Q: What does r2SCAN on HSE06 geometries give for V_Si–Ga_Si in diamond cubic Si (Fd-3m) (charge -1, spin 1, about C3v symmetry, nucleus: Si with 4 Si at 2.35 to 2.37 Å, 2.37 Å from the atom with the most spin, mean of 6 alike)?
A: The atomic spin population (Voronoi partitioning) is 0.041 electrons.